DFT results

## GeInSbS4 (I-4m2)
LDA results
formation energy from the elements: -0.36 eV per atom

## Ga2S2Se (P-3m1)
LDA results
remark: doubtful: it includes the strain energy of another functional's geometry
formation energy from the elements: -0.42 eV per atom

## Sr2ScBiO6 (P4/mmm)
PBE results
remark: doubtful: it includes the strain energy of another functional's geometry
formation energy from the elements: -2.40 eV per atom

## AuAlTe2 (P-3m1)
LDA results
formation energy from the elements: -0.12 eV per atom

## magnesium hafnate (Cmce)
r2SCAN results
remark: doubtful: it includes the strain energy of another functional's geometry
formation energy from the elements: -3.45 eV per atom

## Ni2CuSn (Amm2)
r2SCAN results
formation energy from the elements: -0.07 eV per atom

## PrDy3CoS7 (Cm)
PBE results
formation energy from the elements: -1.94 eV per atom

## OsFeSb3As (Pm)
r2SCAN results
remark: doubtful: it includes the strain energy of another functional's geometry
formation energy from the elements: 0.00 eV per atom

## Cu4In3GaO8 (C2/m)
PBE results
remark: doubtful: it includes the strain energy of another functional's geometry
formation energy from the elements: -1.10 eV per atom

## Zr3V2S2Se8 (P3m1)
PBE+D3(BJ) results
formation energy from the elements: -1.09 eV per atom

## Fe2CoPd (P2/m)
PBE results
formation energy from the elements: 0.07 eV per atom

## Ba2PbMoO6 (P4/mmm)
PBEsol results
remark: doubtful: it includes the strain energy of another functional's geometry
formation energy from the elements: -2.09 eV per atom

## WMoN2 (P3m1), P3m1 order with 6% unlike pairs
PBEsol results
formation energy from the elements: -0.52 eV per atom

## Pb2HfRuO6 (C2/m)
PBE results
formation energy from the elements: -1.77 eV per atom

## Pb2Zn5STe6 (R3m)
PBE results
formation energy from the elements: -0.38 eV per atom

## LaLuAl2O6 (P2_1/c)
r2SCAN results
formation energy from the elements: -3.41 eV per atom

## AgAu3O2 (R-3m)
AM05 results
formation energy from the elements: 0.11 eV per atom

## CuAuRe2O8 (I-4)
revPBE results
remark: doubtful: it includes the strain energy of another functional's geometry
formation energy from the elements: -0.90 eV per atom

## HfZrTi2O8 (Pmm2)
r2SCAN results
remark: doubtful: it includes the strain energy of another functional's geometry
formation energy from the elements: -3.41 eV per atom

## Ba2AlTaO6 (Fm-3m)
PBE results
remark: doubtful: it includes the strain energy of another functional's geometry
formation energy from the elements: -3.08 eV per atom

## lithium vanadium disulfide (C2/m)
PBEsol results
formation energy from the elements: -1.17 eV per atom

## Al8P3As5 (Pm)
PBEsol results
formation energy from the elements: -0.48 eV per atom

## Ga2S2Te (I4_1md)
MACE-MPA-0 (machine-learned potential) results
formation energy from the elements: -0.59 eV per atom

## MgGa2P2 (R-3m)
MACE-MPA-0 (machine-learned potential) results
formation energy from the elements: -0.39 eV per atom